Calculated properties

A nanosheet of Sn2TeSe6 [C2/m] (number of layers: 2) was studied in vdW-DF-C09, where its electron affinity equals 5.3 eV. Within TASK, the Ba2CdAsBi(100) surface [Cmc21] (film thickness 9.4 Å) is found to have an electron affinity of 1.8 eV. the RhCs2F4Cl2(100) surface [I4/mmm] (film thickness 13.8 Å) was studied in BEEF-vdW, where its electron affinity equals 6.4 eV. A neutral Pb antisite on the Ca site in a sheet of Ca2PbBr6 (calcium lead bromide) (27 atoms per supercell) was studied in HSEsol, where its electron affinity equals 3.4 eV.